Calculated properties

According to SevenNet-0 (machine-learned potential), tetragonal stannic sulfide (space group I4/m) has a cell volume per atom of 28.2 A^3/atom. According to MACE-MPA-0 (machine-learned potential), monoclinic In5AlP6 (space group Cm) (-2% uniaxial strain along [001]) has a strain energy of 2.858 meV/atom and an applied uniaxial stress (σ > 0 for tension) of -1.801 GPa. According to r²SCAN, monoclinic In4Al2P3Sb3 (space group Cm) has an effective mass of electrons of 0.09 m_e. According to rev-vdW-DF2, monoclinic Ga7BAs8 (space group Pm) has a calculated bandgap energy of 0.33 eV. According to DFT-LDA, a sheet of NiFePBr (+1.6% uniaxial strain in its plane, at right angles to a shortest lattice vector) (remark: without LO-TO splitting) has a highest optical phonon frequency at Γ of 450 cm^-1. At the GGA-PBE level, orthorhombic WHfO4 (space group Cmmm) (+2.4% biaxial strain in the (001) plane) shows an electronic density of states near the Fermi level (within about 0.2 eV) of 0.710 states/eV per atom, a strain energy of 12.12 meV/atom and a mean in-plane stress (negative in compression) of 7.119 GPa. At the GGA-PBEsol level, trigonal Mn2NiS2Se (space group P3m1) (+1% biaxial strain in the (11-20) plane) (remark: doubtful) shows a unit cell dimension a of 3.512 Å, a c-axis length of 8.644 Å, a density ρ of 5.657 g/cc, a ⟨dNN⟩ of 2.413 Å, a d_min(Ni–first shell) of 2.281 Å and a d_max from Ni to its first coordination shell of 2.285 Å. According to GGA-PBEsol, hexagonal Pd2Ge (space group P6_3/mmc) (at 10 GPa) has an electronic density of states near the Fermi level (within about 0.2 eV) of 0.462 states/eV per atom. According to GGA-PBE, monoclinic Al2GeSiO7 (space group Cm) (-0.5% biaxial strain in the (001) plane) has a unit cell dimension a of 6.399 Å, a cell parameter along the b axis of 7.851 Å, a c-axis length of 4.984 Å, a density ρ of 3.757 g/cc, a ⟨dNN⟩ of 1.714 Å and a d_min(Si–first shell) of 1.596 Å. At the GGA-PBE level, Cd5Zn2SSe6 (space group R3m) (+4.5% biaxial strain in the (10-10) plane) shows a hole effective mass (harmonic mean over directions) of 0.228 m_e. At the rVV10 level, monoclinic HfSnSe2Te2 (space group P2/m) shows a formation enthalpy of -0.58 eV/atom. According to PET-MAD-S 1.6 (machine-learned potential), alpha-Ti (space group P63/mmc) (+1.6% biaxial strain in the (0001) plane) has a strain energy of 5.707 meV/atom and a mean in-plane stress (negative in compression) of 3.246 GPa. According to PET-MAD-S 1.6 (machine-learned potential), NiAs-type titanium monoarsenide (space group P6_3/mmc) (-0.8% biaxial strain in the (0001) plane) has a strain energy of 1.263 meV/atom and a mean in-plane stress (negative in compression) of -1.332 GPa. At the Tersoff (force field) level, wurtzite GaAs (space group P63mc) (+1.5% biaxial strain in the (0001) plane, other dimensions held) shows a strain energy of 5.279 meV/atom and a mean in-plane stress (negative in compression) of 2.417 GPa. At the DFT-LDA level, WMo3Te8 (space group P-6m2) (-2% uniaxial strain along [11-20]) shows a strain energy of 4.304 meV/atom and an applied uniaxial stress (σ > 0 for tension) of -2.909 GPa. According to DFT-LDA, orthorhombic ZnSnO2 (space group Pmm2) has an effective mass of electrons of 0.62 m_e.